Simulation summary

Compound  Symmetry  Case  expt.  Method  Remark  Result
Nb5Ta6(100)  C2/m, no. 12  film thickness 17.6 Å  -  r2SCAN  -  mean NN distance 2.768 Å; film thickness (nucleus to nucleus) 16.72 Å; minimum interatomic distance 2.616 Å
Au2AgCuO4  P2_1/m, no. 11  -  -  rev-vdW-DF2  -  mean bond length at the Ag site for 2-fold coordination 2.082 Å; mean bond length at the Cu site for 2-fold coordination 1.834 Å
NpH2  Fm-3m  -  -  vdW-DF2  not the ground state  total magnetic moment per atom 1.35 Bohr magnetons per atom
Sn2CdPbSe4  P-1, no. 2  neutral Se monovacancy (next to 1 Cd, 2 Pb and 3 Sn), vs. pure elements, 32 atoms/cell  -  PBEsol  -  ΔEf 1.89 eV
In6N2PAs3  P1  Ge substituting for As (site 2 of 3), 1 in 6  -  vdW-DF-cx  -  computed gap between the highest occupied and lowest unoccupied levels 0.000 eV
In6NP4As  R3, no. 146  -  -  HSE06  -  electron band mass 0.05 m_e
corundum-type Ti2O3  R-3c  (11-20) surface, 5.0 Å film  Ti2O3 (R-3c): work function 3.9 eV (single crystal, (10-12) face, UHV cleaved)  r2SCAN  -  vacuum work function 3.59 eV
ordered BaSrHf0.5Ti0.5S4  Amm2, no. 38  -  -  PBEsol  -  formation energy from the elements -1.88 eV/atom